Within DFT (r2SCAN), Y2CrB6 [Pbam] (remark: the magnetic order is undecided) is found to have a maximum local magnetic moment of 1.95 μB, a magnetization of 0.00 T, a modulus of the electron spin polarization P(E_F) of 0.00 % and a ferromagnetic stabilization energy relative to the lowest competing magnetic order of -3 meV per magnetic atom. Within DFT (r2SCAN), Al17Zr36SiC18 [P-6m2, No. 187] is found to have an atomic volume of 17.3 Å³/atom. Within hybrid DFT (HSE06), Sn2GeO6 [P21/c] is found to have a heat of formation of -1.65 eV atom⁻¹. In3PtIr5GeS4 [P2, No. 3] was studied in hybrid DFT (HSE06), where its heat of formation equals -0.46 eV atom⁻¹. Within r²SCAN+rVV10, AlZnSbTe [Cc, No. 9] is found to have a shear elastic modulus of 27 GPa and a Young's modulus of 70 GPa. Within DFT (r2SCAN), Al3GaCuLi3Ge8N16 [P1, No. 1] is found to have a heat of formation of -0.62 eV atom⁻¹. Si5O4Se6 [I-4, No. 82] was studied in hybrid DFT (HSE06), where its calculated E_g^dir equals 3.69 eV and its calculated band gap including spin-orbit coupling equals 3.66 eV. Within DFT (r2SCAN), the (100) surface of Ti5Ru8Ge3 [Pm-3m] (remark: may be polar) is found to have a specific surface energy of 2.93 J m⁻². NaLiCuP [Pmn21] was studied in DFT (r2SCAN), where its calculated band gap E_g equals 0.87 eV. Within DFT (r2SCAN), MoAgO3 [R-3c, No. 167] is found to have a shear elastic modulus of 75 GPa and a Young's modulus of 199 GPa. Within DFT (r2SCAN), Zr31CrO15N33 [P1, No. 1] is found to have an atomic volume of 13.0 Å³/atom. Within r²SCAN+rVV10, Zn3CdS4 [Pmn21, No. 31] is found to have a heat of formation of -0.92 eV atom⁻¹.